[GGA-PBEsol] Cu₆NiCo (space group P4/mmm, No. 123), fixed NiPtCu₆ cell: computed band gap Eg = 0.00 eV